DFT results

Crystal, Space group, Case, Theory, Remark, P 2p BE shift vs. pristine crystal [eV], "P 2p BE shift due to initial-state effects, relative to the perfect lattice [eV]", Final-state term of the P 2p CLS (referenced to the defect-free bulk) [eV]
zinc-blende GaP, F-43m, "Cl on P's site, charge 0, atom: P with 4 Ga at 2.37 to 2.66 Å, 3.7 Å from the defect", r2SCAN ΔSCF, "such values missed their lab check, which had only other elements; one k-point can split like atoms by about 0.3 eV", -0.13, -0.01, -0.12